DFT results

Compound	Space group	Case	Method	Remark	Result
BaAl2Si3O4N4	Cmc2_1	negative charge carriers (e⁻)	HSE06 + SOC	-	largest ratio of power factor to scattering time at 300 K 3.0 ×10¹⁰ W/(m K² s); largest ratio of power factor to scattering time at 600 K 8.0 ×10¹⁰ W/(m K² s); largest ratio of power factor to scattering time at 900 K 14 ×10¹⁰ W/(m K² s)
RbCu2VS4	Ama2	holes	r²SCAN + SOC	The undoped crystal's own electrons and holes change the coefficient by 10 μV/K or more up to 10¹⁸ per cm³ at 900 K, and the second set's often at heavier doping and lower temperature too. Those values hang on the gap, and on giving electrons and holes the same relaxation time. r2SCAN usually makes a gap too narrow. HSE06 gives these bands a gap of 2.13 eV	thermoelectric power (TEP) at 900 K with doping of 1e+18 per cubic centimetre 709 μV K⁻¹; thermoelectric power (TEP) at 900 K with doping of 1e+19 per cubic centimetre 597 μV K⁻¹; thermoelectric power (TEP) at 900 K with doping of 1e+20 per cubic centimetre 400 μV K⁻¹; thermoelectric power (TEP) at 900 K with doping of 1e+21 per cubic centimetre 203 μV K⁻¹